Task: estimate the HSE03 result for a sheet of CdCl2 (two layers, turned 180°, Cl over Cl).
Answer: calculated minimum direct energy gap 4.979 eV

Task: estimate the HSE06@PBE result for a nanosheet of ordered In0.5Ga0.5Te (parallel-stacked bilayer with Te in the hollow position).
Answer: calculated minimum direct energy gap 1.443 eV

Task: estimate the HSE result for a nanosheet of GeSb2Se4.
Answer: calculated minimum direct energy gap 0.621 eV

Q: What does PBE+D3 give for a nanosheet of InSbTe3 (double layer, interlayer rotation 180°, Te at the Sb top site) (remark: doubtful: the gap is so narrow that the bands may be crossed or inverted)?
A: The calculated minimum direct energy gap is 0.544 eV.

Q: What does HSE03 give for a nanosheet of MoS2 (double layer, interlayer rotation 180°, S at the Mo top site)?
A: The calculated minimum direct energy gap is 2.174 eV.

Q: What does HSE06@PBE give for a nanosheet of MoSe2 (bilayer, parallel stacking, Se over Mo)?
A: The calculated minimum direct energy gap is 2.088 eV.

Task: estimate the HSE03 result for a nanosheet of GaS (two monolayers stacked with a 180° twist, sulfur over hollow sites).
Answer: calculated minimum direct energy gap 2.908 eV

Q: What does PBEsol+D3(BJ) give for a nanosheet of InSe (two monolayers stacked with a 180° twist, selenium over hollow sites)?
A: The calculated minimum direct energy gap is 0.997 eV.

Q: What does HSE give for a nanosheet of BiSbSeTe2?
A: The calculated minimum direct energy gap is 1.454 eV.

Task: estimate the LDA result for a nanosheet of Sb2Se2Te.
Answer: calculated minimum direct energy gap 0.932 eV

Q: What does HSE give for a nanosheet of BiSbSe2Te?
A: The calculated minimum direct energy gap is 1.580 eV.

Q: What does RPBE+D3 give for a nanosheet of Bi2Te3 (2L, θ = 180°, Te atop Te)?
A: The calculated minimum direct energy gap is 0.923 eV.

Task: estimate the LDA result for a nanosheet of MoTe2.
Answer: calculated minimum direct energy gap 1.250 eV

Q: What does r2SCAN+rVV10 give for a nanosheet of ordered GaTe0.5Se0.5 (two monolayers stacked with a 180° twist, tellurium over hollow sites)?
A: The calculated minimum direct energy gap is 1.299 eV.

Task: estimate the HSE06@PBE result for a sheet of InGaS2 (two layers, turned 180°, S over a hollow).
Answer: calculated minimum direct energy gap 2.288 eV

Q: What does r2SCAN+D3(BJ) give for a sheet of InS?
A: The calculated minimum direct energy gap is 2.368 eV.

Q: What does LDA give for a nanosheet of WSSe (double layer, interlayer rotation 180°, Se at the S top site)?
A: The calculated minimum direct energy gap is 1.141 eV.

Q: What does HSE give for a nanosheet of PbHgTe2 (bilayer, parallel stacking, Te over Hg) (remark: doubtful: the k-mesh, or the interpolation on it, may be too coarse)?
A: The calculated minimum direct energy gap is 0.873 eV.

Task: estimate the HSEsol result for a nanosheet of BiAsSe2Te (double layer, interlayer rotation 180°, Te at the Se top site).
Answer: calculated minimum direct energy gap 1.028 eV

Task: estimate the HSEsol result for a nanosheet of MoSSe (parallel-stacked bilayer with S in the hollow position).
Answer: calculated minimum direct energy gap 1.550 eV

Q: What does GGA-PBE give for a nanosheet of GeSb2Te4 (double layer, interlayer rotation 180°, Te at the Sb top site) (remark: doubtful: the gap is so narrow that the bands may be crossed or inverted)?
A: The calculated minimum direct energy gap is 0.060 eV.

Task: estimate the PBE+D3(BJ) result for a nanosheet of InTe (two monolayers stacked with a 180° twist, tellurium over hollow sites).
Answer: calculated minimum direct energy gap 0.972 eV

Q: What does HSEsol give for a nanosheet of SnS2 (bilayer, 0° twist, S over deeper-lying S)?
A: The calculated minimum direct energy gap is 2.509 eV.

Task: estimate the r2SCAN+rVV10 result for a sheet of PbBr2.
Answer: calculated minimum direct energy gap 3.602 eV